Simulation summary

When a C atom (in a molecule with no bond to the surface; bonded to O and Co; one of 6 alike) of intact adsorbed dicobalt hexacarbonyl tert-butylacetylene on hydroxyl-covered (0001) face of alpha-Al2O3 bearing 15.3 bridged OH groups per square nanometre (coverage 0.73 per nm²) is calculated with r2SCAN+rVV10, the bond length C-O is 1.14 Å, the bond length C-Co is 1.79 Å and the height above the adsorbate-free surface's top heavy atom is 3.3 Å.

We ran HSE06 on r2SCAN geometries on an O atom (bonded to 3 In at 2.03 to 2.18 Å) in amorphous In2O3 (defect-free, quenched sample 5) (remark: such values missed their lab check; a learned potential made the glass) and found that its quadrupole coupling C_Q of ¹⁷O is 4.57 MHz.

We ran rev-vdW-DF2//r2SCAN+rVV10 on the reaction Ni* + 2 Cl* + 2 NMe3(g) → NiCl2(NMe3)2(g) at the added Ni atom (originally bonded to 4 Cl) on NiCl2(10-14) with one added NiCl2 unit (1.44 nm² cell) (remark: not checked against measurements) and found that its overall reaction energy per atom removed is -1.10 eV.

When the gas-phase conversion of TaH2(CH3O)3 to TaH3(CH3O)2 via protonolysis by H2 with release of CH3OH is calculated with PBE0-D3(BJ)//ωB97X-D3(BJ) (remark: the same calculation in ωB97M-V missed its lab check on activation energies; the saddle lies below the separated products), the activation enthalpy at 298 K (from separated reactants, singlet path) is 102.0 kJ/mol.